DFT results

Task: estimate the r²SCAN result for the Sc_Sn defect in SnSr2O4 [Cmce] (16.7% Sc doping).
Answer: cell parameter a 5.717 Å, cell parameter along the b axis 12.55 Å, cell length c 5.806 Å, mean dopant-site bond length (CN = 6) 2.075 Å and change in cell volume per atom 0.100 %

Task: estimate the LDA result for Ni substituting for Rh (site 1 of 2) in Rh2CoAl4 [P4/mmm] (1 in 8).
Answer: substitution energy 0.81 eV

Q: What does PBEsol give for Pd2Sn [Pnma]?
A: The DOS within ~0.4 eV of E_F is 0.354 states/eV per atom.

In the lab, undoped MgSiO3 (enstatite, Pbca) shows a band gap of 8.8 eV (300 K, normal-incidence specular reflectance).
Q: What does revPBE0 give for Sn substituting for Mg in MgSiO3 post-perovskite [Cmcm] (1 in 6)?
A: The calculated largest energy gap near the Fermi level is 4.317 eV and the calculated E_gap (HOMO-LUMO) is 4.317 eV.